First-principles data

mBEEF predicts that ordered Hf0.5Zr1.5PbAs in #164 (P-3m1-type order, 0% pairs of dissimilar atoms) has a density of electronic states g(E) within roughly 0.4 eV on either side of the Fermi level of 0.666 states/eV per atom.

SOGGA predicts that Co2PdSe4 in P-1 (P-1 order) has a density of electronic states g(E) within roughly 0.4 eV on either side of the Fermi level of 0.708 states/eV per atom.

OFR2 gives Nb2CoIrPt8 in #115 (remark: doubtful) a density of electronic states g(E) within roughly 0.4 eV on either side of the Fermi level of 0.642 states/eV per atom and a spin polarization around the Fermi energy of -14.77 %.

r2SCAN meta-GGA predicts that Hf3TaAl2C2 in P3m1 has a density of electronic states g(E) within roughly 0.4 eV on either side of the Fermi level of 0.291 states/eV per atom.